Compound; Space group; Functional; Effective mass of electrons [m₀]
Al3AgAs2Te2; P-4m2; r2SCAN+D3(BJ); 0.39
ordered Sn0.5GeSi1.5N4; R-3m; DFT-PBEsol; 0.27
ordered Sn0.25Ge0.25Si0.5O2; Cmmm; LMBJ; 0.37
ordered Sn0.75Si0.25O2; C2; DFT (r2SCAN); 0.59